Computed values

Ag3AuIn4O8 (#166); DFT (LDA) (remark: doubtful: it includes the strain energy of another functional's geometry); energy of mixing ΔE_mix (reference states: AgInO2 and AuInO2, both in space group R-3m) -6.743 meV atom⁻¹